TaPd in P4/nmm, substitutional Ti impurity at the Pd site, 1 out of 16
functional: HSE06 hybrid DFT
substitution energy: 1.81 eV

Cu$_{3}$SbS$_{4}$ in Pmn2$_{1}$, substitutional Cr impurity at the Sb site, 1 out of 4
functional: DFT (PBEsol)
substitution energy: -0.99 eV

perovskite LiNiH$_{3}$, substitutional F impurity at the H site, 1 out of 24
functional: DFT-LDA
remark: doubtful: it includes the strain energy of another functional's geometry
substitution energy: -2.17 eV

HfVGa in Imma, substitutional Ti impurity at the vanadium site, 1 out of 12
functional: r2SCAN-L
remark: doubtful: it includes the strain energy of another functional's geometry
substitution energy: 0.03 eV

GaBP$_{2}$ in P-4m2, substitutional Si impurity at the P site, 1 out of 16
functional: DFT (PBEsol)
substitution energy: 1.12 eV

ordered W$_{0.5}$Mo$_{4.5}$Ge$_{3}$ in C2, substitutional vanadium impurity at the Mo site (6-fold site), 1 out of 18
functional: r2SCAN+rVV10+SOC
remark: doubtful: it includes the strain energy of another functional's geometry
substitution energy: -0.86 eV

Pb$_{3}$Cd$_{4}$S$_{5}$Se$_{2}$ in P1, substitutional Sn impurity at the Pb site (site 3 of 3), 1 out of 6
functional: r2SCAN meta-GGA
remark: doubtful: it includes the strain energy of another functional's geometry
substitution energy: 0.54 eV

gamma′-Ni$_{3}$Al, substitutional Co impurity at the Al site, 1 out of 8
functional: SevenNet-l3i5 (machine-learned potential)
substitution energy: 2.06 eV